{"formula": "beta-Sn", "sg": "I41/amd", "xc": "AM05", "remark": "doubtful: it includes the strain energy of another functional's geometry", "energy relative to the diamond structure [meV/atom]": 0.990}